Sn on Hf's site next to interstitial N in monoclinic HfO2 in P21/c (charge -1, on the O site with 3 Hf at 2.04 to 2.14 Å) was studied in DFT (r2SCAN) (remark: such values missed their lab check, which had only other elements), where its initial-state Hf 4f core-level binding-energy shift relative to the perfect crystal (single atom 2.6 Å from the defect center, lower value of the 2 inequivalent sites at that distance) equals -0.45 eV, its Hf 4f BE shift vs. defect-free bulk in the initial-state approximation (single atom 2.6 Å from the defect centre, higher-valued of 2 environments at this distance) equals -0.30 eV, its initial-state Hf 4f core-level binding energy shift relative to the pristine crystal for an atom 3.4 Å from the defect center equals -0.08 eV, its initial-state Hf 4f core-level binding energy shift relative to the pristine crystal for an atom 3.6 Å from the defect center equals -0.18 eV, its initial-state Hf 4f core-level binding energy shift relative to the pristine crystal for an atom 5.4 Å from the defect center equals -0.33 eV and its initial-state Hf 4f core-level binding energy shift relative to the pristine crystal for an atom 5.5 Å from the defect center equals -0.31 eV.